crystal & space group & method & elastic tensor component C$_{44}$ [GPa] & ν$_{VRH}$ & speed of sound (longitudinal, polycrystalline) [km/s] & S-wave velocity of the polycrystalline material [km/s] & Debye temperature from elastic constants [K] \\
\hline
In$_{2}$ScYN$_{4}$ & R3m & PET-OMat-S (machine-learned potential) & 82.10 & 0.253 & 6.566 & 3.777 & 530.1 \\